Computed values

RPBE//rev-vdW-DF2 predicts that the reaction SiH2Cl2* → SiHCl2* + H* on Si-terminated CoSi2(111) precovered with 4.0 (Cp) per nm² (1.49 nm² cell) (remark: the layer has a lower arrangement that the search missed; the layer rearranges into a higher form than its reference, and a lower one may exist) has a transition-state energy relative to the gas-phase reactant of 1.99 eV. PBEsol gives cubic HfN (Fm-3m) ([110] tensile deformation with full transverse and shear relaxation) (remark: past the first instability in r2SCAN) a tensile stress (true) at 35% extension of 50.5 GPa, a tensile stress (true) at 37.5% extension of 50.3 GPa, a tensile stress (true) at 40% extension of 49.8 GPa and a tensile stress (true) at 42.5% extension of 48.9 GPa. transition-state theory on PBEsol predicts that a single Au adatom at a B step (with a triangular microfacet) of Ru(0001) (remark: the same calculation in r2SCAN+rVV10 missed its lab check on barriers) has a per-path rate constant for interlayer hopping down the step at 25 °C of 68000 s⁻¹, a per-path rate constant for interlayer hopping down the step at 100 °C of 1.9e+06 s⁻¹, a per-path rate constant for interlayer hopping down the step at 250 °C of 8.2e+07 s⁻¹ and a per-path rate constant for interlayer hopping down the step at 400 °C of 6.7e+08 s⁻¹. r²SCAN+rVV10//rev-vdW-DF2 gives Al(C2H5)3* → Al(C2H5)2* + C2H5* on the (110) face of NiAl, Al/Ni-terminated, with 0.6 iPr-amd nm⁻² preadsorbed (1.64 nm² cell, iPr-amd: N,N'-diisopropylacetamidinate) (remark: the same calculation in rev-vdW-DF2 missed its lab check on clean surfaces' barriers) an activation barrier relative to the adsorbed reactant of 0.28 eV and a transition-state energy relative to the gas-phase reactant of -1.19 eV. r²SCAN+rVV10 predicts that the ligand transfer F* + SiHCl(CH3)2 → Cl* + SiHF(CH3)2, which hands Cl to a top Sc atom (originally bonded to 5 F) on ScF3(100), fivefold site (A = 1.62 nm² per surface cell) has an atomic charge of the reacting Sc atom at the transition state from Bader analysis of 2.25 e, an atomic charge of the reacting F atom at the transition state from Bader analysis of -0.84 e, an atomic charge of the reacting Si atom at the transition state from Bader analysis of 2.93 e and an atomic charge of the reacting Cl atom at the transition state from Bader analysis of -0.70 e. r²SCAN with semicore states predicts that the 108 O atoms in a-In-Ga-O (cation ratio In:Ga = 3:1) (pristine structure from quench run 6) (remark: such values missed their lab check; a learned potential made the glass) has a site-averaged absolute value of C_Q for ¹⁷O (all O sites) of 3.43 MHz, a ¹⁷O QCC C_Q (mean magnitude over the 50 oxygen atoms coordinated to 3 metal centers) of 4.78 MHz and a ¹⁷O QCC C_Q (mean magnitude over the 57 oxygen atoms coordinated to 4 metal centers) of 2.24 MHz. r²SCAN ΔSCF on r²SCAN+rVV10 geometries predicts that a Si atom (in SiH2; bonded to 2 H, and to 3 Cu of the surface) of the adsorbed product of the step SiH3* → SiH2* + H* (earlier: SiH4 dissociates at its bond to H) on bare Cu(111) (coverage 1.14 per nm²) (remark: its lab check passed, but had no case like this; the product may have lower forms) has a binding energy of the Si 2p3/2 photoemission line (zero at the Fermi level, calibrated using one measured line) of 99.16 eV. harmonic transition-state theory on r²SCAN+rVV10//rev-vdW-DF2 gives the reaction Si3H8* → SiH3SiH2* + SiH3* on Si-terminated MnP-type RhSi(011) (axes b < a < c) precovered with 4.4 PF3 per nm² (lateral cell area: 1.58 nm²) (remark: the same calculation in rev-vdW-DF2 missed its lab check on clean surfaces' barriers; an adsorbed state may be short-lived; only an estimate, as no saddle converged) a log10 of the reverse rate constant in s⁻¹ at 300 °C, per site at unit coverages of 1.0. ωB97M-V//ωB97X-D3(BJ) predicts that the gas-phase addition MoO2(acac)2 + HCHO → Mo(HCOO)(acac)2(OH) (acac: acetylacetonate) (remark: not checked against measurements) has a ΔH_rxn at 298 K of -124.2 kJ mol⁻¹, a reaction Gibbs energy ΔrG at 100 °C and 1 bar of -67.9 kJ mol⁻¹, a reaction Gibbs energy ΔrG at 200 °C and 1 bar of -52.2 kJ mol⁻¹, a reaction Gibbs energy ΔrG at 300 °C and 1 bar of -36.7 kJ mol⁻¹ and a reaction Gibbs energy ΔrG at 400 °C and 1 bar of -21.2 kJ mol⁻¹. TASK on r²SCAN+rVV10 geometries gives an MFM capacitor at V = 0 (film: Pca21 Hf0.5Zr0.5O2 (001), both electrodes: W (110)) (8 cation planes thick, ordered alloy, bcc W strained to fit the film, abrupt single-domain model, polarization relative to cubic fluorite, Nb replacing the metal in the top electrode's first plane, P pointing away from the top interface) (remark: the same calculation in HSE06 missed its lab check) an electron barrier height for polarization directed away from the interface of 1.45 eV, an n-type SBH (polarization into the interface) of 2.39 eV, a hole barrier height for polarization directed away from the interface of 3.92 eV and a p-type SBH (polarization into the interface) of 2.97 eV. optB88-vdW on rev-vdW-DF2 geometries predicts that an ordered monolayer of the alcohol C4H10O (R-OH → RO* + ½ H2, R = butyl) on bare Pt(111) (5 molecules per nm², 1 per cell) (remark: not checked against measurements) has a grafting energy per molecule from the vapour onto the ungrafted surface (favourable when negative) of -0.05 eV. r2SCAN predicts that a Ga atom (neighbours O at 1.80, 1.84, 1.85 and 1.97 Å; nearest metal In at 3.10 Å) in a-In-Ga-O (cation ratio In:Ga = 2:1) (pristine structure from quench run 5) (remark: not checked against measurements; a learned potential made the glass) has a ΔEB(Ga 1s, initial state) with respect to the pristine-film Ga average of 0.02 eV. LAK on r²SCAN geometries predicts that an O atom (bonded to 1 In and 2 Ga; 2.58 Å from the defect) at an O vacancy (charge +2; the missing O was bonded to 3 Ga; nearest metals Ga at 2.2 Å, Ga at 2.2 Å, Ga at 2.8 Å, Ga at 2.9 Å and Ga at 3.5 Å) in a-In-Ga-O (cation ratio In:Ga = 1:1) (remark: such values missed their lab check; a learned potential made the glass) has an electric quadrupole coupling constant C_Q of the O-17 nucleus of 5.16 MHz. DD-PBE0 predicts that an O vacancy in amorphous In2O3 (in cells of 150 atoms) (remark: a learned potential made the glass; not checked against measurements) has a σ over sites of the lowest single-hop barrier for vacancy migration, charge +2 of 0.32 eV. harmonic transition-state theory on optB88-vdW//rev-vdW-DF2 gives N2O* dissociation into NO* + N* on the Ir(111) surface at an acac coverage of 3.1 nm⁻² (1.61 nm² cell, acac: acetylacetonate) (remark: the same calculation in rev-vdW-DF2 missed its lab check on clean surfaces' barriers; the layer has a lower arrangement that the search missed; the barrier may be far too high, as the path may not begin at the reactant's lowest pose; the search may have missed a lower arrangement of the layer) a log10 of the reactive sticking coefficient at 300 °C, neglecting site blocking by the layer of -4.4. DD-PBE0 on HSE06 geometries predicts that the nickel interstitial in alpha-Al2O3 (R-3c) (charge -1, spin 1/2, about C1 symmetry, nucleus: O with 3 Al at 1.82 to 1.90 Å and 1 Ni at 1.97 Å, 1.97 Å from the atom with the most spin) (remark: this charge is never the stable one) has an isotropic part of the ¹⁷O hyperfine tensor of -189 MHz, a uniaxial hyperfine constant b of the oxygen-17 nucleus (A∥ = a + 2b) of -21.5 MHz, a quadrupolar coupling constant χ of oxygen-17 of 2.66 MHz and a Voronoi atomic spin population ρ of 0.140 electrons. r²SCAN on HSE06 geometries predicts that substitutional aluminum neighboring substitutional sulfur in Ge (at the measured lattice, charge 0, spin 1/2, about C3v symmetry, nucleus: Ge with 4 Ge at 2.45 to 2.46 Å, 2.45 Å from the atom with the most spin, mean of 6 alike) (remark: the cell is far too small for this state; sensitive to the k-mesh) has a Voronoi atomic spin population ρ of 0.013 electrons. ωB97M-V//r²SCAN+rVV10 predicts that AlEt3 adsorbed on Si(111), with one Cl on each top Si atom (associative (non-dissociative) adsorption at 0.87 nm⁻²) (remark: not checked against measurements; counts from the monomer, though the vapour can be largely dimers) has an adsorbate binding energy Eb (more negative = stronger binding) of -0.60 eV. PW6B95-D3(BJ)//ωB97X-D3(BJ) gives the gas-phase silylation NiCp(NO) + SiH4 → Ni(SiH3)(NO) + CpH (remark: not checked against measurements; spin-contaminated) a ΔH_rxn at 298 K of 191.2 kJ mol⁻¹. ωB97X-D3(BJ) gives the encounter complex for gas-phase conversion of WOF4 and SiH2I2 into WOF3I and SiH2FI by ligand exchange (in the singlet electronic state) a W-F internuclear distance for the bond broken in going from reactants to products of 1.87 Å, a W-F Mayer bond order (bond broken by the reaction) of 0.94, a Si-I internuclear distance for the bond broken in going from reactants to products of 2.44 Å, a Si-I Mayer bond order (bond broken by the reaction) of 1.04, a W-I internuclear distance for the bond formed in going from reactants to products of 3.15 Å and a bond order (Mayer) of the W–I bond formed on going from reactants to products of 0.25. r2SCAN predicts that Mn substituting for Si at the (114)[1-10] symmetric tilt grain boundary in C11b MoSi2 (one solute atom per 0.81 nm²) (remark: not checked against measurements; the host has moments that may be an artifact; the fracture surfaces are metastable) has a free-surface minus interface segregation energy per solute atom (Rice-Wang, negative = embrittling), with the solute at its as-cleaved surface site of 0.69 eV, a ΔW_sep per unit area, no solute redistribution after cleavage of 0.14 J/m^2 and an E(solute at its as-cleaved free-surface site) − E(solute substituted in bulk MoSi2) of -0.89 eV. r2SCAN predicts that an O atom (bonded to 2 In, 1 Ga and 1 Zn; to 2 In and 1 Ga without the defect; 3.22 Å from the defect) at an O vacancy holding one H (charge +1; as H on metal; the missing O was bonded to 1 In, 1 Ga and 2 Zn; nearest metals Ga at 1.9 Å, Zn at 2.3 Å, In at 2.5 Å, Zn at 2.6 Å and Ga at 3.2 Å) in amorphous indium gallium zinc oxide with an atomic ratio of In:Ga:Zn = 3:2:1 (remark: such values missed their lab check; a learned potential made the glass; includes a lasting rearrangement of the glass) has an electric quadrupole coupling constant C_Q of the O-17 nucleus of -1.82 MHz and an asymmetry ηQ of the quadrupole coupling tensor of 0.76. r2SCAN predicts that an In atom (bonded to 5 O; to 6 O without the defect; 3.64 Å from the defect) at an O vacancy holding two H (charge 0; as two H on metals; the missing O was bonded to 3 In; nearest metals In at 1.8 Å, In at 2.2 Å, In at 2.3 Å, In at 3.1 Å and In at 3.3 Å) in a-In-Zn-O (cation ratio In:Zn = 5:1) (remark: not checked against measurements; a learned potential made the glass; includes a lasting rearrangement of the glass; with the core hole its sign may differ) has a ΔEB(In 1s, initial state) with respect to the pristine-film In average of -0.06 eV and an initial-state In 1s core-level binding energy shift relative to the same atom in the defect-free structure of 0.08 eV. r2SCAN predicts that a Zn atom (bonded to 4 O; 2.16 Å from the defect) at interstitial H (charge -1; as a hydroxyl; nearest metals Zn at 2.2 Å, Zn at 2.4 Å, Zn at 2.4 Å, Zn at 2.4 Å and Zn at 2.7 Å) in a-Ga-Zn-O (cation ratio Ga:Zn = 1:2) (remark: such values missed their lab check; a learned potential made the glass; metals trap two of the electrons, and in HSE06 such forms are almost never as stable as charge +1; includes a lasting rearrangement of the glass) has a ⁶⁷Zn quadrupole coupling C_Q (eQV_zz/h) of -13.2 MHz and an asymmetry ηQ of the quadrupole coupling tensor of 0.74.